Calculated properties

CsNaC8Bi4Se2 in C2/m by r2SCAN+rVV10 -> volume 23 Å³ per atom
Al4InTl3Na4K4F24 in P-42m by r2SCAN+rVV10 -> energy of formation -3.2 eV per atom
Ti4Si2C3 in P-3m1 by DFT-r2SCAN -> density 4.36 g/cm³, cohesive energy 6.39 eV/atom, states at Fermi level 0.274 per eV per atom
(100) V2NiO6 surface in C2/c by HSE06, as a correction to r2SCAN+U+rVV10 -> ionisation energy by HSE06 9.85 eV, electron affinity by HSE06 at the most stable face 5.92 eV
PdHf7Ge16O48 in P2 by DFT-r2SCAN -> energy of formation -2.3 eV per atom
(11-21) ZnNi2Mg3La3 surface in P-62m, spin polarization neglected by DFT-r2SCAN -> surface energy 0.9 J/m²
ZrSc2BaS6 in C2/m by DFT-r2SCAN -> electronic permittivity by r2SCAN 5.57
HfSr2GeO6 in I4/m, ruthenium interstitial (Ru_{i}) by r2SCAN, against HSE06's band edges -> defect's donor level, below the conduction-band bottom 3.20 eV, defect's deepest level, from the nearer band edge 3.19 eV
Ni2PtSi6 in Immm, (132) surface, no spin by DFT (LDA) -> surface energy 1.3 J/m²
(112) Ca7LiTe8F48 surface in I4mm by DFT-r2SCAN (remark: perhaps lowered by a distortion) -> surface energy 0.4 J/m²
Cu3TiO4 in P2/m by r2SCAN+U -> volume 12 Å³ per atom
Gd2O6Se in C2/c by r2SCAN, with HSE06's ε∞ -> highest vibration at Γ, with the longitudinal shift 916 cm⁻¹
CsTb7Ni4Cu12Si14Bi2 in P4/mmm by DFT-r2SCAN -> shear modulus 54 GPa, Young's modulus 134 GPa
Al2Be3Hg3Cu3BTe12 in I-4 by DFT-r2SCAN -> bulk modulus 54 GPa
ThCN in C2/m by DFT-r2SCAN -> energy of formation -1.1 eV per atom
Ti8Na3N12 in P-3m1 by DFT-r2SCAN -> shear modulus 87 GPa, Young's modulus 217 GPa
Zr5C4N in R-3m, hydrogen interstitial (H_{i}) by DFT-r2SCAN (remark: in a cell of 30 atoms) -> binding energy of one added H atom -0.82 eV, volume that one added H atom takes up 2.3 Å³
Sn5Fe9 in P-6m2 by DFT-r2SCAN -> volume 16 Å³ per atom
Bi7Cu8AuP16Se48 in C2 by HSE06+D3 -> density 5.78 g/cm³, energy above competing phases 10 meV/atom
Pt4Si7 in Pnma by DFT-r2SCAN -> energy of formation -0.4 eV per atom
CsLa27As26 in Pm-3m by r2SCAN+rVV10 -> volume 26 Å³ per atom
AlGaS3 in P31c by r2SCAN+rVV10 -> exfoliation energy 20.0 meV/Å²
Be2CaAs2 in P-3m1 by DFT-r2SCAN -> net moment 0.0 μB per atom
VAgCs2TeS3 in Cc by DFT-r2SCAN -> net moment 0.0 μB per atom